GaAuTa<sub>4</sub>C<sub>2</sub> in P-6m2 | r2SCAN | reflectance (450 nm): 47 % | reflectance (550 nm): 54 % | reflectance (633 nm): 55 % | reflectance (650 nm): 56 %
CrMnBi<sub>2</sub>O<sub>6</sub> in P1 | r²SCAN+U | quadrupole coupling size (Cr): 4.05 MHz | highest NQR line (Cr): 2.14 MHz
Al<sub>5</sub>ZnRh<sub>6</sub> in Cmmm | r2SCAN | nearest neighbours (Rh–Al): 2.56 Å | nearest neighbours (Rh–Zn): 2.59 Å
Y3GeTe2 in C2/m | r²SCAN+rVV10 | energy of formation: -1.53 eV/atom
Au<sub>2</sub>Ca<sub>3</sub>Sb<sub>2</sub> in C2/m | r²SCAN+rVV10 | shear modulus: 27.3 GPa | Young's modulus: 70.2 GPa | Poisson ratio: 0.28 | density: 6.86 g/cm³ | hydrostatic bulk modulus: 52.5 GPa | universal anisotropy index: 0.33
UGaCl<sub>6</sub> in C2/m | r²SCAN+rVV10 | mean Bader basin volume (Ga): 22.4 Å³ | mean Bader basin volume (U): 17.4 Å³ | mean Bader basin volume (Cl): 32.5 Å³
ZrAg<sub>2</sub>Cs<sub>2</sub>S<sub>4</sub> in P4<sub>2</sub>/mcm | r²SCAN+rVV10 | volume: 28.5 Å³/atom
Pu<sub>3</sub>Cs<sub>2</sub>Se<sub>6</sub> in C2/m | r²SCAN+rVV10 | net moment: 0.00 μB/atom
AuCu<sub>3</sub>Y<sub>2</sub> in Imm2 | r2SCAN | states at the Fermi level: 0.50 per eV per atom
W<sub>2</sub>MnYO<sub>8</sub> in P-1 | HSE06 | calculated band gap: 0.91 eV
ordered Rb<sub>0.5</sub>K<sub>1.5</sub>O in P-4m2 | r2SCAN | mean Bader charge (Rb): 0.74 e | mean Bader charge (K): 0.77 e | mean Bader charge (O): -1.53 e
SrNiAl2 in Cmcm | r2SCAN | bulk modulus: 60 GPa
Ti<sub>4</sub>CO in I4<sub>1</sub>md | r2SCAN | colour CIELAB (L*): 76 | colour CIELAB (a*): -1 | colour CIELAB (b*): 4 | colour CIELAB (C*): 4
Ni<sub>2</sub>LuSiH in Cmcm | r2SCAN | mean interband ε2 from 800 to 2500 nm: 14
CoZrSi<sub>2</sub> in Immm | r2SCAN | mean interband ε2 from 800 to 2500 nm: 26
Cu<sub>10</sub>Si<sub>3</sub> in P6<sub>3</sub>/m | r2SCAN | interband ε2 (0.5 eV): 55 | interband ε2 (0.75 eV): 25 | interband ε2 (1 eV): 14 | interband ε2 (1.25 eV): 13 | interband ε2 (1.5 eV): 22 | interband ε2 (2 eV): 26
AcHI2 in R3m | r²SCAN+rVV10 | distance to the next valence band: 0.29 eV
Sr2ZnGaN in P21/m | r2SCAN | elastic constant (C11): 73.9 GPa | elastic constant (C12): 32.6 GPa | elastic constant (C13): 29.6 GPa | elastic constant (C22): 73.7 GPa | elastic constant (C23): 29.1 GPa | elastic constant (C33): 63.8 GPa
Al<sub>4</sub>GaAg<sub>3</sub>La<sub>2</sub> in P-4m2 | r2SCAN | electrons per atom (filled shells, La 5d): 2.2 | band centre from the Fermi level (filled shells, La 5d): -1.96 eV | electrons per atom (filled shells, La 4f): 0.1 | band centre from the Fermi level (filled shells, La 4f): -1.59 eV | electrons per atom (filled shells, Ag 4d): 9.7 | band centre from the Fermi level (filled shells, Ag 4d): -5.58 eV
GaZn<sub>4</sub>Ag<sub>5</sub> in P4/mmm | r2SCAN | absorption of a small sphere in water (400 to 700 nm): 15 μm²/μm³ | absorption of a small sphere in water (700 to 1350 nm): 2.2 μm²/μm³
HfTeS in C2/m | HSE06 | calculated band gap with spin-orbit coupling: 0.00 eV
Cu<sub>3</sub>Fe in P-6m2 | r2SCAN | interband ε2 (0.5 eV): 53 | interband ε2 (0.75 eV): 34 | interband ε2 (1 eV): 28 | interband ε2 (1.25 eV): 18 | interband ε2 (1.5 eV): 15 | interband ε2 (2 eV): 15
InNbTi<sub>6</sub> in Pm-3 | r2SCAN | volume: 17.9 Å³/atom
Al<sub>4</sub>Zn<sub>5</sub> in I4/mmm | r2SCAN | states at the Fermi level per eV per atom of its element (Zn 3d): 0.011 | states at the Fermi level per eV per atom of its element (Al 3p): 0.30
RhMnGe in P-62m | r2SCAN | energy of formation: -0.53 eV/atom
Pt<sub>6</sub>RhHf in P4/mmm | r2SCAN | absorption of a small sphere in water (400 to 700 nm): 11 μm²/μm³ | absorption of a small sphere in water (700 to 1350 nm): 4.4 μm²/μm³
Al<sub>4</sub>Ag<sub>4</sub>Ba<sub>3</sub> in Cmcm | r2SCAN | resistivity times mean free path along worst axis: 58.4 ×10⁻¹⁶ Ω m²
TlK<sub>3</sub>Rb<sub>2</sub>Br<sub>6</sub> in C2/m | r²SCAN shifted to the HSE06 gap with spin–orbit coupling | refractive index at long wavelengths: 1.71 | electronic permittivity: 2.92 | refractive index at 589 nm: 1.75 | birefringence at long wavelengths: 0.007 | birefringence at 589 nm: 0.008 | Abbe number: 25
Ga<sub>2</sub>InMg<sub>5</sub> in Imm2 | r2SCAN | interband ε2 (3 eV): 8.2 | interband ε2 (5 eV): 1.3
Ga<sub>2</sub>Pd<sub>7</sub>Sr<sub>3</sub> in R-3m | r2SCAN | volume: 19.5 Å³/atom
IrCo<sub>2</sub>Mo in Amm2 | r2SCAN | elastic constant (C44): 138 GPa | elastic constant (C55): 117 GPa | elastic constant (C66): 122 GPa
NbSe<sub>4</sub> in P4/mcc | r2SCAN | colour CIELAB (L*): 67 | colour CIELAB (a*): 2 | colour CIELAB (b*): -4 | colour CIELAB (C*): 4